Computed values

Formula  System  Method  Remark  Result
gaseous HfH(iPr)3  name: hydridotriisopropylhafnium  B2GP-PLYP-D3(BJ)//ωB97X-D3(BJ)  not checked against measurements  vertical ionization energy 8.29 eV; adiabatic ionization energy (the cation is rearranged) 7.33 eV
gaseous GeMe3(OMe)  name: methoxytrimethylgermane  r2SCAN-D4//ωB97X-D3(BJ)  not checked against measurements  vertical ionization energy 8.91 eV; adiabatic ionization energy 8.60 eV
gaseous SrS  name: strontium monosulfide  r2SCAN-D4//ωB97X-D3(BJ)  not checked against measurements  vertical ionization energy 6.67 eV; adiabatic ionization energy 6.43 eV; vertical electron affinity 1.06 eV; adiabatic electron affinity 1.15 eV; anion vertical detachment energy 1.17 eV
gaseous BMeEt  name: ethyl(methyl)boron  B2GP-PLYP-D3(BJ)//ωB97X-D3(BJ)  not checked against measurements  vertical ionization energy 7.17 eV; adiabatic electron affinity 0.06 eV; anion vertical detachment energy 0.28 eV
gaseous CFClI2  name: chlorofluorodiiodomethane  ωB97M-V//ωB97X-D3(BJ)  -  vertical ionization energy 9.54 eV
gaseous BH3(NH3)  name: amminetrihydridoboron  PBE0-D3(BJ)//ωB97X-D3(BJ)  not checked against measurements  vertical ionization energy 10.48 eV; adiabatic ionization energy 8.98 eV
gaseous c-C4F8O  name: octafluorotetrahydrofuran  PBE0-D3(BJ)//ωB97X-D3(BJ)  -  vertical ionization energy 12.40 eV; adiabatic ionization energy 11.57 eV
gaseous Co(PF3)2  name: bis(trifluorophosphine)cobalt  B2GP-PLYP-D3(BJ)//ωB97X-D3(BJ)  not checked against measurements; the double hybrid and the other functionals disagree; spin-contaminated; an electronic state is unsure  vertical ionization energy 6.78 eV; adiabatic ionization energy 5.87 eV; vertical electron affinity 1.70 eV
gaseous WO2Me2  name: dimethyldioxotungsten  PBE0-D3(BJ)//ωB97X-D3(BJ)  not checked against measurements  vertical ionization energy 10.71 eV; adiabatic ionization energy 10.37 eV; vertical electron affinity 0.69 eV; adiabatic electron affinity 1.13 eV; anion vertical detachment energy 1.85 eV
gaseous GaCl2(AsH3)  name: (arsine)dichlorogallium  PBE0-D3(BJ)//ωB97X-D3(BJ)  not checked against measurements  vertical ionization energy 8.01 eV; adiabatic ionization energy 6.77 eV; vertical electron affinity 1.75 eV; adiabatic electron affinity 2.74 eV; anion vertical detachment energy 3.57 eV
gaseous RuOCl  name: chlorooxoruthenium  r2SCAN-D4//ωB97X-D3(BJ)  not checked against measurements; a ground state's spin is unsure; lacks the spin-orbit correction  vertical ionization energy 9.52 eV
gaseous Ir(PF3)2  name: bis(trifluorophosphine)iridium  B2GP-PLYP-D3(BJ)//ωB97X-D3(BJ)  not checked against measurements; spin-contaminated  vertical ionization energy 8.35 eV
gaseous SiCl3(NEt2)  name: trichloro(diethylamino)silane  PBE0-D3(BJ)//ωB97X-D3(BJ)  not checked against measurements  vertical ionization energy 8.70 eV; adiabatic ionization energy 8.20 eV; adiabatic electron affinity 0.29 eV; anion vertical detachment energy 2.38 eV
gaseous SiCpF  name: (cyclopentadienyl)fluorosilicon  B2GP-PLYP-D3(BJ)//ωB97X-D3(BJ)  not checked against measurements  vertical ionization energy 9.08 eV; adiabatic ionization energy 8.29 eV
gaseous SnHF  name: fluorohydridotin  B2GP-PLYP-D3(BJ)//ωB97X-D3(BJ)  not checked against measurements  vertical ionization energy 9.51 eV; adiabatic ionization energy 9.36 eV; vertical electron affinity 1.00 eV; adiabatic electron affinity 1.10 eV; anion vertical detachment energy 1.15 eV
gaseous Hf(NH3)  name: amminehafnium  CCSD(T)//ωB97X-D3(BJ)  not checked against measurements; spin-contaminated  vertical ionization energy 5.37 eV; adiabatic ionization energy 5.30 eV
gaseous YCl2(NCO)  name: dichloro(isocyanato)yttrium  r2SCAN-D4//ωB97X-D3(BJ)  not checked against measurements  vertical ionization energy 10.22 eV; adiabatic ionization energy 9.98 eV; vertical electron affinity 1.51 eV; adiabatic electron affinity 1.62 eV; anion vertical detachment energy 1.80 eV
gaseous In(dmae)  name: (2-dimethylaminoethoxo)indium  B2GP-PLYP-D3(BJ)//ωB97X-D3(BJ)  not checked against measurements  vertical ionization energy 7.80 eV; adiabatic ionization energy 7.59 eV
gaseous MoH2Cl2  name: dichlorodihydridomolybdenum  B2GP-PLYP-D3(BJ)//ωB97X-D3(BJ)  not checked against measurements  vertical ionization energy 8.90 eV; vertical electron affinity 1.74 eV; adiabatic electron affinity 2.35 eV; anion vertical detachment energy 2.81 eV
gaseous WO(NH2)2  name: diamidooxotungsten  ωB97M-V//ωB97X-D3(BJ)  not checked against measurements  vertical ionization energy 7.23 eV; adiabatic ionization energy 7.17 eV; adiabatic electron affinity 0.52 eV; anion vertical detachment energy 1.21 eV
gaseous Mo(O)H  name: hydridooxomolybdenum  r2SCAN-D4//ωB97X-D3(BJ)  not checked against measurements  vertical ionization energy 8.19 eV; adiabatic ionization energy 8.02 eV; vertical electron affinity 0.99 eV
gaseous IrBr3  name: iridium tribromide  ωB97M-V//ωB97X-D3(BJ)  not checked against measurements  vertical ionization energy 9.36 eV; vertical electron affinity 3.35 eV
gaseous BMe(NEtMe)  name: (ethylmethylamido)(methyl)boron  PBE0-D3(BJ)//ωB97X-D3(BJ)  not checked against measurements  vertical ionization energy 6.97 eV; adiabatic ionization energy 5.59 eV
gaseous MgCp(SMe)  name: (cyclopentadienyl)(methanethiolato)magnesium  PBE0-D3(BJ)//ωB97X-D3(BJ)  not checked against measurements  vertical ionization energy 8.05 eV; adiabatic ionization energy 7.93 eV; adiabatic electron affinity 0.35 eV; anion vertical detachment energy 1.07 eV